Calculated properties

- K4CoP2S8 in P-1: r²SCAN+rVV10 mean Bader basin volume (K) 21.4 Å³, mean Bader basin volume (Co) 13.9 Å³, mean Bader basin volume (P) 10.5 Å³, mean Bader basin volume (S) 32.0 Å³
- triclinic Ba4Sr9Ca2 in P-1: DFT-r2SCAN mean Bader basin volume (Ba) 53.7 Å³, mean Bader basin volume (Sr) 54.2 Å³, mean Bader basin volume (Ca) 70.0 Å³
- triclinic C13H10O3S4 in P-1: r²SCAN+rVV10 mean Bader basin volume (C) 9.4 Å³, mean Bader basin volume (H) 6.5 Å³, mean Bader basin volume (O) 17.7 Å³, mean Bader basin volume (S) 24.5 Å³
- monoclinic Y4CSeS2 in P2/m: DFT-r2SCAN mean Bader basin volume (Y) 15.0 Å³, mean Bader basin volume (C) 22.2 Å³, mean Bader basin volume (Se) 28.9 Å³, mean Bader basin volume (S) 27.8 Å³
- K2NaLiSe2 in Ibam: r²SCAN+rVV10 mean Bader basin volume (K) 23.2 Å³, mean Bader basin volume (Na) 9.5 Å³, mean Bader basin volume (Li) 4.0 Å³, mean Bader basin volume (Se) 48.5 Å³
- tetragonal ScVP in P4/nmm: DFT-r2SCAN mean Bader basin volume (Sc) 11.5 Å³, mean Bader basin volume (V) 11.6 Å³, mean Bader basin volume (P) 22.8 Å³
- triclinic C9H14CdKN3O10 in P-1: r²SCAN+rVV10 mean Bader basin volume (K) 19.6 Å³, mean Bader basin volume (Cd) 16.4 Å³, mean Bader basin volume (C) 5.9 Å³, mean Bader basin volume (O) 16.9 Å³, mean Bader basin volume (N) 11.2 Å³, mean Bader basin volume (H) 4.1 Å³
- rhombohedral Y2Co2Ni15 in R-3m: DFT-r2SCAN mean Bader basin volume (Y) 13.9 Å³, mean Bader basin volume (Co) 11.4 Å³, mean Bader basin volume (Ni) 12.2 Å³
- triclinic C13H13NO3 in P-1: r²SCAN+rVV10 mean Bader basin volume (C) 9.3 Å³, mean Bader basin volume (H) 6.3 Å³, mean Bader basin volume (O) 16.3 Å³, mean Bader basin volume (N) 11.2 Å³
- SrGeV2O8 in C2/c: DFT-r2SCAN mean Bader basin volume (Sr) 17.5 Å³, mean Bader basin volume (Ge) 5.9 Å³, mean Bader basin volume (V) 7.5 Å³, mean Bader basin volume (O) 15.7 Å³
- HfMnAu4 in P4/mmm: DFT-r2SCAN mean Bader basin volume (Hf) 12.7 Å³, mean Bader basin volume (Mn) 11.3 Å³, mean Bader basin volume (Au) 20.5 Å³
- trigonal Cs3NaAg2H6 in P-3m1: DFT-r2SCAN mean Bader basin volume (Cs) 40.7 Å³, mean Bader basin volume (Na) 11.3 Å³, mean Bader basin volume (Ag) 31.6 Å³, mean Bader basin volume (H) 14.0 Å³
- monoclinic CaLaAuTe3 in P21/m: r²SCAN+rVV10 mean Bader basin volume (Ca) 15.3 Å³, mean Bader basin volume (La) 22.6 Å³, mean Bader basin volume (Au) 24.8 Å³, mean Bader basin volume (Te) 42.3 Å³
- Ca2Fe2O5 in Ima2: r²SCAN+U mean Bader basin volume (Ca) 11.7 Å³, mean Bader basin volume (Fe) 8.6 Å³, mean Bader basin volume (O) 14.2 Å³
- orthorhombic LaNb6Sn6 in Immm: DFT-r2SCAN mean Bader basin volume (La) 22.0 Å³, mean Bader basin volume (Nb) 17.9 Å³, mean Bader basin volume (Sn) 25.5 Å³
- rhombohedral Sc4CoIr2Zn in R-3m: DFT-r2SCAN mean Bader basin volume (Sc) 10.3 Å³, mean Bader basin volume (Co) 18.0 Å³, mean Bader basin volume (Ir) 28.4 Å³, mean Bader basin volume (Zn) 18.0 Å³
- monoclinic HgNO3 in P21: r²SCAN+rVV10 mean Bader basin volume (Hg) 24.7 Å³, mean Bader basin volume (N) 5.7 Å³, mean Bader basin volume (O) 14.1 Å³
- tetragonal Fe7Ir in I4/mmm: DFT-r2SCAN mean Bader basin volume (Fe) 11.3 Å³, mean Bader basin volume (Ir) 18.7 Å³
- tetragonal AgGa2Se4 in P-42m: r²SCAN+rVV10 mean Bader basin volume (Ag) 22.7 Å³, mean Bader basin volume (Ga) 14.3 Å³, mean Bader basin volume (Se) 30.7 Å³
- TaNiIrGa in I-4m2: DFT-r2SCAN mean Bader basin volume (Ta) 12.8 Å³, mean Bader basin volume (Ni) 12.0 Å³, mean Bader basin volume (Ir) 20.0 Å³, mean Bader basin volume (Ga) 12.1 Å³
- monoclinic Sr3Ag2Sn7 in P2/m: DFT-r2SCAN mean Bader basin volume (Sr) 20.7 Å³, mean Bader basin volume (Ag) 25.2 Å³, mean Bader basin volume (Sn) 32.5 Å³
- Ca3Ga3NbSi2O14 in P321: DFT-r2SCAN mean Bader basin volume (Ca) 12.4 Å³, mean Bader basin volume (Ga) 7.8 Å³, mean Bader basin volume (Nb) 8.8 Å³, mean Bader basin volume (Si) 2.9 Å³, mean Bader basin volume (O) 14.8 Å³
- trigonal Hf3AlCN in P-3m1: DFT-r2SCAN mean Bader basin volume (Hf) 13.3 Å³, mean Bader basin volume (Al) 23.0 Å³, mean Bader basin volume (C) 13.4 Å³, mean Bader basin volume (N) 12.1 Å³
- monoclinic HfZrFeSi2 in C2/m: DFT-r2SCAN mean Bader basin volume (Hf) 15.5 Å³, mean Bader basin volume (Zr) 13.8 Å³, mean Bader basin volume (Fe) 13.7 Å³, mean Bader basin volume (Si) 18.5 Å³
- monoclinic CsIn2I3 in C2/c: r²SCAN+rVV10 mean Bader basin volume (Cs) 40.1 Å³, mean Bader basin volume (In) 34.8 Å³, mean Bader basin volume (I) 54.7 Å³
- C7H4BrN in P21/c: r²SCAN+rVV10 mean Bader basin volume (C) 10.7 Å³, mean Bader basin volume (H) 6.3 Å³, mean Bader basin volume (N) 23.3 Å³, mean Bader basin volume (Br) 33.4 Å³
- orthorhombic CsNa2CuCl4 in Cmcm: r²SCAN+rVV10 mean Bader basin volume (Cs) 35.3 Å³, mean Bader basin volume (Na) 9.3 Å³, mean Bader basin volume (Cu) 14.2 Å³, mean Bader basin volume (Cl) 32.7 Å³
- trigonal Ba6Pt2Au in P-31m: r²SCAN+rVV10 mean Bader basin volume (Ba) 46.7 Å³, mean Bader basin volume (Pt) 43.2 Å³, mean Bader basin volume (Au) 46.9 Å³
- Ni4ZnGa3 in P4/mmm: DFT-r2SCAN mean Bader basin volume (Ni) 12.0 Å³, mean Bader basin volume (Zn) 11.1 Å³, mean Bader basin volume (Ga) 11.8 Å³
- VCo4Al5 in P4/mmm: DFT-r2SCAN mean Bader basin volume (V) 14.3 Å³, mean Bader basin volume (Co) 18.3 Å³, mean Bader basin volume (Al) 6.6 Å³
- trigonal Bi4InSe7 in P-3m1: r²SCAN+rVV10 mean Bader basin volume (Bi) 24.5 Å³, mean Bader basin volume (In) 20.0 Å³, mean Bader basin volume (Se) 31.7 Å³
- NiPtGa6 in C2/m: DFT-r2SCAN mean Bader basin volume (Ni) 13.7 Å³, mean Bader basin volume (Pt) 22.6 Å³, mean Bader basin volume (Ga) 16.6 Å³